DFT results

MACE-MPA-0 (machine-learned potential) run on Sm2CN2O2 in P-3m1 finished: ΔEf = -2.25 eV atom⁻¹